{"formula": "Ba2GaSn4", "sg": "P21/m", "xc": "DFT-r2SCAN", "mean Bader basin volume (Ba) [Å³]": 31.1, "mean Bader basin volume (Ga) [Å³]": 24.2, "mean Bader basin volume (Sn) [Å³]": 38.8}
{"formula": "orthorhombic HfCuZn₂", "sg": "Cmcm", "xc": "DFT-r2SCAN", "colour CIELAB (L*)": 75, "colour CIELAB (a*)": 4, "colour CIELAB (b*)": 6, "colour CIELAB (C*)": 7}
{"formula": "monoclinic USb₂O₆", "sg": "C2/m", "xc": "DFT-HSE06", "computed least direct gap [eV]": 2.60, "computed band gap with spin-orbit coupling [eV]": 2.45, "computed least direct gap with spin-orbit coupling [eV]": 2.45}
{"formula": "cubic dysprosium monosulfide", "sg": "Fm3̄m", "xc": "DFT-r2SCAN", "unscreened plasma energy of free electrons [eV]": 7.14, "lowest plasmon [eV]": 3.09, "width of clear window above plasmon [eV]": 0.00, "plasmonic quality −ε1/ε2 at 633 nm": 4.9, "sunlight absorbed by an opaque piece [%]": 18, "daylight through a 10 nm film [%]": 76}
{"formula": "Zr5SnP2", "sg": "I4/mcm", "xc": "DFT-r2SCAN", "absorption of a small sphere in water (400 to 700 nm) [μm²/μm³]": 17, "absorption of a small sphere in water (700 to 1350 nm) [μm²/μm³]": 5.6}
{"formula": "rhombohedral BiAuS₂", "sg": "R3̄m", "xc": "r2SCAN+rVV10", "distance to the next valence band [eV]": 0.87}
{"formula": "tetragonal CmZnAsO", "sg": "P4/nmm", "xc": "DFT-r2SCAN", "largest spin moment within a sphere [μB]": 6.34}
{"formula": "tetragonal ScFeRh₁₄", "sg": "P4/mmm", "xc": "DFT-r2SCAN", "energy of formation [eV/atom]": -0.2}
{"formula": "monoclinic Ba₂CeUO₆", "sg": "C2/m", "xc": "r2SCAN+U", "electron density of states mass [m_e]": 2.2, "effective density of conduction states at 300 K [per cm³]": 8e+19, "distance to the next conduction band of its spin [eV]": 0.06, "distance to the conduction bottom of the other spin [eV]": 0.13, "hole density of states mass [m_e]": 33, "effective density of valence states at 300 K [per cm³]": 4.8e+21}
{"formula": "monoclinic C₁₄H₁₂F₂MgO₆", "sg": "P2₁/c", "xc": "r2SCAN+rVV10", "hole density of states mass [m_e]": 17, "effective density of valence states at 300 K [per cm³]": 1.7e+21, "distance to the next valence band [eV]": 0.00}
{"formula": "tetragonal Y₄ZrSb₅", "sg": "I4/m", "xc": "r2SCAN+rVV10", "band centre from the Fermi level (filled shells, Sb 5p) [eV]": -2.81}
{"formula": "orthorhombic Ag₂HgSnTe₂S₂", "sg": "Fmm2", "xc": "r2SCAN+rVV10", "states at the Fermi level per eV per atom of its element (Ag 4d)": 0.008, "states at the Fermi level per eV per atom of its element (Hg 5d)": 0.001, "states at the Fermi level per eV per atom of its element (Sn 5s)": 0.00, "states at the Fermi level per eV per atom of its element (Sn 5p)": 0.001, "states at the Fermi level per eV per atom of its element (Te 5s)": 0.00, "states at the Fermi level per eV per atom of its element (Te 5p)": 0.047}